Computed values

HSE06 run on LiBaGaP2 (C2/m), (100) surface, 21.6 Å film finished: calculated band-gap energy = 1.2 eV
HSE06 run on monoclinic YHOSe (P2_1/m), (010) face, 17.8 Å thick film finished: calculated band-gap energy = 3.3 eV
HISS run on FePtCu (Imm2), (010) surface, 9.1 Å film finished: calculated band-gap energy = 0.0 eV
HSE03 run on tetragonal MgScZr2 (P4mm) finished: calculated band-gap energy = 0.0 eV
HSE06 run on orthorhombic Nb5Sn (Cmmm), (100) face, 9.2 Å thick film finished: calculated band-gap energy = 0.0 eV
HSE06 run on monoclinic In3AlN2P2 (Cm) finished: calculated band-gap energy = 0.0 eV
HSE06 run on Al3BNP3 (P1) finished: calculated band-gap energy = 1.0 eV
GW (G0W0 from r2SCAN) run on hexagonal KBaBi (P6_3/mmc) finished: calculated band-gap energy = 0.5 eV
evGW0@r2SCAN run on In2TeSe (P-3m1), sheet, 1 layer finished: calculated band-gap energy = 2.7 eV
HSE06 run on tetragonal La5AgZn4 (P4/mmm), (110) face, 5.3 Å thick film finished: calculated band-gap energy = 0.0 eV
MGGAC run on cubic Ti3SnC (Pm-3m) finished: calculated band-gap energy = 0.0 eV
r2SCAN+D3(BJ) run on tetragonal Zr2NbIn (P4/mmm), (110) face, 5.0 Å thick film finished: calculated band-gap energy = 0.0 eV
N12-SX run on Zr2AlSi2, (100)-cut slab, thickness: approx. 8 Å, indexing: ordered cell, substitution: In for outermost Al finished: calculated band-gap energy = 0.0 eV
LDA run on orthorhombic NbV3Mo2Si4 (Amm2) finished: calculated band-gap energy = 0.0 eV
HLE17 run on Mg2PbS3 (P-3m1), (11-20) surface, 7.6 Å film finished: calculated band-gap energy = 2.3 eV
r2SCAN run on monoclinic Pd2Co2Ni2SiGe2 (Pm) finished: calculated band-gap energy = 0.0 eV